First-principles data

Task: estimate the PBE0-D3(BJ) on r2SCAN+rVV10 geometries result for one NO molecule in amorphous SiOCN (hydrogen content 11 at.%, cell composition Si<sub>40</sub>O<sub>40</sub>N<sub>18</sub>C<sub>10</sub>H<sub>14</sub>) (most favorable site in one cell, center to nearest glass atom 2.69 Å before insertion, shortest contact after insertion 2.44 Å for N–H) (remark: not checked against measurements; the glass is a bond-switching model; the search can miss sites where the gas takes an electron or reacts).
Answer: ΔE<sub>sol</sub> (free gas → dissolved state, negative if exothermic) -0.32 eV

Q: What does r2SCAN + T-matrix give for a Fe<sub>i</sub> center in beta-Ga<sub>2</sub>O<sub>3</sub> [C2/m] (net charge: +1, number of unpaired electrons: 3) (remark: not checked against measurements; the defect's scattering is probably a little low; a weak resonance can come from the cell's size; leaves out scattering by the defect's spin or reorientation; rough, as an atom is too loosely held to be harmonic)?
A: The resonance frequency for phonon scattering is 1.2 THz.

Q: What does B2GP-PLYP-D3(BJ)//ωB97X-D3(BJ) give for the gas-phase dissociative electron attachment e⁻ + AlF3(OMe2) → AlF3⁻ + Me2O (remark: not checked against measurements)?
A: The thermochemical threshold E<sub>th</sub>(0 K) is 0.62 eV.

Task: estimate the ωB97X-D3(BJ) result for the reactant complex of the gas-phase abstraction Ta((CH3)3CN)(N(CH3)2)3 + H → Ta((CH3)3CN)(CH3NCH2)(N(CH3)2)2 + H2 (doublet).
Answer: entropy with respect to the infinitely separated reactants (298 K, 1 bar) -91.6 J/(mol K), bond length d_Ta–H of the additional bond between the two reacting species 1.88 Å, Mayer bond order for the additional inter-reactant Ta-H bond 0.81, Hirshfeld fragment charge (first reactant) 0.12 e and net spin population on the first reactant fragment 0.86

Q: What does r2SCAN+rVV10 give for monoclinic (P21/c) ZrO2 with Dy on 6.25% of the cation sites and compensating vacancies on 1.56% of the O sites (stress-free, one quasi-random Zr30Dy2O63 cell)?
A: The ECN of Dy is 6.8, the mean bond length around Dy is 2.280 Å, the ECN of Zr is 6.6, the mean bond length around Zr is 2.139 Å, the ECN of O is 3.4 and the mean bond length around O is 2.145 Å.

Q: What does PBEsol give for Mg<sub>17</sub>Ba<sub>2</sub> [R-3m] (structure optimized with r2SCAN)?
A: The G/A (ballistic) across (0001) is 0.377 ×10¹⁵ S/m², the G/A (ballistic) across (10-10) is 0.332 ×10¹⁵ S/m², the G/A (ballistic) across (11-20) is 0.330 ×10¹⁵ S/m² and the G/A (ballistic) across (10-11) is 0.342 ×10¹⁵ S/m².

Task: estimate the HSE06 result for a Zn vacancy with added H near the interface of amorphous HfO2 on amorphous InGaZn4O7 (2.2 Å into the amorphous InGaZn4O7 from interface 1) (remark: one site in one model; the passivant doesn't stay bonded at the defect; the defect moves or rebonds away from this site).
Answer: net spin moment of the cell at charge +1 0.00 μ_B, d<sub>min</sub> of the H atom (bond to O, q = +1) 0.973 Å and IAO charge of the H atom, charge state +1 0.37 e

Q: What does DD-PBE0 on HSE06 geometries give for a V<sub>Zr</sub> center in baddeleyite (ZrO<sub>2</sub>) (charge -3, spin 1/2, about C1 symmetry, nucleus: Zr with 7 O at 2.06 to 2.28 Å, 4.08 Å from the atom with the most spin) (remark: this charge is never the stable one; the isotropic part lacks core polarization)?
A: The axial hyperfine parameter b of ⁹¹Zr (defined by A∥ = a + 2b) is -3.04 MHz.

Task: estimate the HSE06 result for a bismuth substitutional on aluminum in α-Al2O3 (in its lowest form at each charge) (remark: not checked against measurements).
Answer: (+1/0) level relative to the valence band maximum 2.79 eV, pressure coefficient of ε(+1/0) − E<sub>V</sub> 13 meV/GPa and d(E<sub>C</sub> − E<sub>T</sub>)/dp, +1/0 level 38 meV/GPa

Task: estimate the r²SCAN result for an ordered alloy with In substituting for 1 of 2 Ga atoms in GaN [P6<sub>3</sub>mc] (hexagonal wurtzite, P3m1-symmetric GaInN<sub>2</sub> cell with no net charge, containing pure In (0001) atomic layers, stretched along [0001], free of lateral and shear stress).
Answer: min. In-N distance at max. stress (neighbors defined at zero strain) 2.14 Å, maximum In–N bond length at peak stress (bonds as defined in the unstrained crystal) 2.54 Å, min. Ga-N distance at max. stress (neighbors defined at zero strain) 2.02 Å and maximum Ga–N bond length at peak stress (bonds as defined in the unstrained crystal) 2.15 Å

Task: estimate the r2SCAN+rVV10 result for Mn-doped polar orthorhombic HfO<sub>2</sub> (Pca2₁) with Mn on 6.25% of cation sites and charge-compensating vacancies on 3.12% of O sites (σ = 0, Hf<sub>30</sub>Mn<sub>2</sub>O<sub>62</sub> SQS (one configuration), monodomain, direction 1 = longest axis, direction 3 = +P defined from the fluorite structure) (remark: not checked against measurements).
Answer: piezoelectric stress coefficient e<sub>33</sub> -1.16 C/m2, piezoelectric stress coefficient e<sub>31</sub> -1.32 C/m2, piezoelectric stress coefficient e<sub>32</sub> -1.38 C/m2, piezoelectric stress coefficient e<sub>15</sub> -0.19 C/m2 and piezoelectric stress coefficient e<sub>24</sub> 0.53 C/m2

Task: estimate the HSE06 on r2SCAN+rVV10 geometries result for Be-Hf co-doped wurtzite AlN with 16.7% Be and 16.7% Hf on the cation sites (zero external stress, single Al<sub>32</sub>Be<sub>8</sub>Hf<sub>8</sub>N<sub>48</sub> SQS cell, lowest-lying free (unconstrained) switching path found, 48-f.u. cell).
Answer: theoretical E<sub>g</sub> (at the transition state) 3.71 eV